Crystal & Symmetry & System & Functional & Remark & Result \\
\hline
TiGeSi & C2/c & - & PBE & - & density of states within about 0.2 eV of the Fermi level 0.376 states/eV per atom \\
Ni2CuSn & Amm2 & at 3 GPa & PBE & - & density of states within about 0.2 eV of the Fermi level 0.616 states/eV per atom \\
hcp cadmium metal & - & - & r2SCAN & - & density of states within about 0.2 eV of the Fermi level 0.205 states/eV per atom; mean Fermi velocity 15.00 10⁵ m/s \\
MoPdGe & P4/nmm & - & LDA & - & density of states within about 0.2 eV of the Fermi level 0.644 states/eV per atom \\
Sc₂HfNbAg₄ & Pmm2 & - & r2SCAN & - & density of states within about 0.2 eV of the Fermi level 0.957 states/eV per atom \\
In & I-43d & -3% biaxial strain in the (001) plane, other dimensions held & WC & doubtful: the k-mesh, or the interpolation on it, may be too coarse & density of states within about 0.2 eV of the Fermi level 0.475 states/eV per atom \\
LaB6 & Pm-3m & -1.5% biaxial strain in the (001) plane & PBE & - & density of states within about 0.2 eV of the Fermi level 0.122 states/eV per atom \\
Hf₃P₂S₃ & P6̄2m & +3.6% uniaxial strain along [11-20], other dimensions held & PBEsol & - & density of states within about 0.2 eV of the Fermi level 0.136 states/eV per atom; uniaxial stress, positive in tension 8.124 GPa \\
rubidium hexabromoantimonate(IV) (Rb₂SbBr₆) & Fm3̄m & -1% biaxial strain in the (001) plane & PBEsol & - & density of states within about 0.2 eV of the Fermi level 0.313 states/eV per atom; energy relative to the unstrained cell 0.499 meV/atom; mean in-plane stress, positive in tension -0.219 GPa \\
InNaO & P4/mmm & - & PBE & - & density of states within about 0.2 eV of the Fermi level 0.213 states/eV per atom; mean Fermi velocity 6.010 10⁵ m/s \\
Ti3Nb & Imm2 & - & PBE & - & density of states within about 0.2 eV of the Fermi level 1.303 states/eV per atom; mean Fermi velocity 2.599 10⁵ m/s \\
Ag₂CuSn & Pmm2 & +1% uniaxial strain along [001], other dimensions held & LDA & - & density of states within about 0.2 eV of the Fermi level 0.264 states/eV per atom \\